DFT results

* (010)-oriented BaCaNi surface [P21/m, monoclinic], 10.4 Å film: DFT-PBEsol electron work function 2.56 eV
* (100)-oriented Ni3Ge surface [I4/mmm, tetragonal], 5.4 Å film: HISS electron work function 4.83 eV
* (110)-oriented MgGa5 surface [C2/m, monoclinic], 3.7 Å film: DFT-r2SCAN electron work function 4.43 eV
* (110)-oriented WMo3 surface [Fm-3m, cubic], 6.7 Å film: DFT-r2SCAN electron work function 4.69 eV
* TaNb2W2Mo, (100) film, about 10 Å thick (on the ordered crystal's own axes): EV93 electron work function 3.36 eV
* Sc2MnRh3 [Cmmm], (100) surface, 4.4 Å film: DFT-HSE06 (remark: doubtful) electron work function 3.97 eV
* AgBrCl, neutral Ag vacancy (VAg) in a sheet, 36-atom cell: HSEsol (remark: doubtful: the run may have ended in a false, metastable or unconverged electronic or spin state) electron work function 6.75 eV
* (11-20)-oriented DyCuSi surface [P63/mmc, hexagonal], 6.1 Å film: DFT-PBEsol electron work function 4.03 eV
* (100)-oriented TiIr2 surface [Cmmm, orthorhombic], 7.7 Å film: vdW-DF electron work function 4.19 eV
* (100)-oriented Hf2IrSi2 surface [Immm, orthorhombic], 5.6 Å film: TM electron work function 4.41 eV
* (010)-oriented LaY2Ni4Zn2 surface [C2/m, monoclinic], 4.1 Å film: DFT-r2SCAN electron work function 2.60 eV
* (101)-oriented Nb5Te4 surface [I4/m, tetragonal], 3.4 Å film: DFT-PBEsol electron work function 4.25 eV
* (110)-oriented Mn2CoSn surface [F-43m, cubic], 6.3 Å film: DFT-r2SCAN electron work function 4.37 eV
* Pd8SbSe2 [C2/m], (100) surface, 20.9 Å film: DFT-HSE06 (remark: doubtful: the k-mesh, or the interpolation on it, may be too coarse) electron work function 4.84 eV
* Zr3TiS8, neutral S vacancy (next to 1 Ti and 2 Zr) in a sheet, 36-atom cell: DFT-PBEsol (remark: doubtful) electron work function 5.30 eV
* (100)-oriented Mg3Si2 surface [P43212, tetragonal], 5.2 Å film: HSE12s electron work function 3.82 eV
* CaAg2Ga [R-3m], (10-10) surface, 5.2 Å film: DFT-PBEsol electron work function 3.31 eV
* Mn2Ga2Ge [P-3m1], (10-10) surface, 10.6 Å film: DFT-HSE06 (remark: doubtful) electron work function 4.35 eV
* TaNiSi [Pnma], (100) surface, 9.2 Å film: DFT-r2SCAN electron work function 4.89 eV
* (101)-oriented Zr5Ru4Cu surface [P4/mmm, tetragonal], 12.6 Å film: DFT (LDA) electron work function 3.39 eV
* Sc4Rh2NiGa [R-3m], (10-10) surface, 6.5 Å film: DFT-HSE06 electron work function 3.31 eV
* (110)-oriented InGa2Sb3 surface [C2221, orthorhombic], 12.0 Å film: PBEsol+D3(BJ) electron work function 4.18 eV
* Cu2Al [P-3m1], (10-10) surface, 10.7 Å film: HISS electron work function 4.49 eV
* (11-20)-oriented Co3PdNi2 surface [P3m1, trigonal], 7.6 Å film: DFT-HSE06 (remark: doubtful) electron work function 4.33 eV
* (001)-oriented MoNiB2 surface [Pnma, orthorhombic], 13.4 Å film: r²SCAN-L electron work function 4.51 eV
* (010)-oriented YB2C surface [Pbam, orthorhombic], 6.8 Å film: MS-PBEl electron work function 3.11 eV
* (001)-oriented Fe2Pt surface [I41/amd, tetragonal], 16.9 Å film: EV93 electron work function 4.18 eV
* Mg2PdAu6 [C2/m], (010) surface, 5.9 Å film: DFT-r2SCAN electron work function 4.57 eV
* (100)-oriented TiMoN surface [P4/nmm, tetragonal], 6.1 Å film: DFT-PBEsol electron work function 3.53 eV
* (10-11)-oriented WB2 surface [R-3m, rhombohedral], 12.3 Å film: DFT-HSE06 electron work function 4.61 eV
* (10-10)-oriented CoPt5 surface [P-62m, hexagonal], 16.4 Å film: DFT-PBEsol electron work function 5.34 eV
* (10-10)-oriented NiWP2 surface [P63/mmc, hexagonal], 5.7 Å film: DFT-PBEsol electron work function 4.95 eV